Computed values

At the rev-vdW-DF2 level, c-C(CH$_2$CH$_3$)CH$_2$CH$_2$CH$_2$CH$_2$CH$_2$/Mo(110) shows a shortest bond from adsorbate C to surface Mo of 2.36 Å, a shortest bond from adsorbate H to surface Mo of 1.92 Å, a longest C-C bond length within the adsorbate of 1.54 Å and a longest C-H bond length within the adsorbate of 1.22 Å.